SrCa3Cd4Br16, sheet by DFT (PBE) → mixing enthalpy ΔH_mix with respect to CaCdBr₄ and SrCdBr₄ in the same 2D structure 0.620 meV per atom